Computed values

Ba6ZrS8 (Fm-3m), neutral S vacancy (6-fold site), 30-atom cell
functional: DFT (PBEsol)
remark: doubtful: the moment doesn't fit the electron count, so bands are partly filled on this k-mesh
net spin moment of the cell: 0.560 μB
largest spin moment on one atom: 0.017 μB